Calculated properties

Zr2Mo2CN in P2/m by r2SCAN+D3(BJ) => formation energy -0.7 eV per atom
TaWCo6 in P4/mmm by MACE-MPA-0 (machine-learned potential) => formation energy -0.1 eV per atom
Mg3RhSi2Y3 in P-62m, hexagonal by optB86b-vdW => formation energy -0.7 eV per atom
AlCl6Lu in C2, monoclinic by r2SCAN+D3(BJ)-ATM+SOC => formation energy -2.2 eV per atom
Ga4Al2As5P in Cm by optPBE-vdW => formation energy -0.4 eV per atom
defect stannite zinc gallium selenide by WC => formation energy -0.6 eV per atom
Pd3W in P63/mmc, hexagonal by RPA@r2SCAN => formation energy 0.0 eV per atom
ScC3O6H3 in R3m, rhombohedral by PBEsol => formation energy -1.4 eV per atom
NiAgC4N4 in Cmcm by PBEsol (remark: doubtful: it includes the strain energy of another functional's geometry) => formation energy 0.6 eV per atom
Al4In3P4Sb3 in R3m, rhombohedral by PET-OMat-S (machine-learned potential) => formation energy -0.2 eV per atom
SrAs3 (strontium triarsenide) in C2/m, monoclinic by r2SCAN => formation energy -0.7 eV per atom
BaP2Ta2 in I4/mmm, tetragonal by PET-OMat-S (machine-learned potential) => formation energy -0.8 eV per atom
Ge2LaPdZn in I-4m2, tetragonal by SevenNet-l3i5 (machine-learned potential) => formation energy -0.7 eV per atom
AsO6SnTa in P312, trigonal by r2SCAN => formation energy -1.9 eV per atom
Au2NiSn2 in P-6m2, hexagonal by RPA@r2SCAN => formation energy -0.1 eV per atom
Na2Li2BaP2 in R-3m by SG4 => formation energy -0.6 eV per atom
CaPd2Y in P4/mmm, tetragonal by r2SCAN => formation energy -0.8 eV per atom
TiWSi2O8 in Imm2 by r2SCAN+rVV10 => formation energy -2.7 eV per atom
B3AlP2Sb2 in P3m1 by MACE-MPA-0 (machine-learned potential) => formation energy 0.1 eV per atom
NbOS in Pm, monoclinic by HSE06+D3(BJ) => formation energy -1.7 eV per atom
Ag3CuNi in Cm, monoclinic by PET-OMat-S (machine-learned potential) => formation energy 0.2 eV per atom
ordered Ta0.5Nb1.5CP in P3m1, trigonal by r2SCAN+SOC => formation energy -0.9 eV per atom
AuIn5 in P4/mmm, tetragonal by WC (remark: doubtful: it includes the strain energy of another functional's geometry) => formation energy 0.0 eV per atom
Al4LuS8Sc in C2/m, monoclinic by HSE06 => formation energy -1.4 eV per atom